First-principles data

With TM, we obtain for a Sn substitutional on Al in Y-Pt-Al compound YPt2Al3 (P-3m1) (1-in-27 replacement) (remark: doubtful: it includes the strain energy of another functional's geometry) a substitutional energy of 0.7 eV.

With r2SCAN meta-GGA, we obtain for a neutral F-site vacancy in TaCs2F2Br4 (C2/m) (36-atom supercell) a D(E) averaged from about 0.4 eV below to about 0.4 eV above EF of 0.314 states/eV per atom.